Simulation summary

| crystal | symmetry | theory | DOS(EF) [per eV per atom] |
|---|---|---|---|
| hexagonal BaVSe3 | P63/mmc | r2SCAN | 0.49 |
| trigonal Ba2RhBi6 | P-3m1 | r²SCAN+rVV10 | 0.45 |